Calculated properties

| Compound | Symmetry | Theory | Work function [eV] |
|---|---|---|---|
| Mo₂TcGe (211) surface | P4₂/mmc | DFT-PBEsol | 4.40 |
| Nb₃W (111) surface | Fm3̄m | DFT-PBEsol | 3.91 |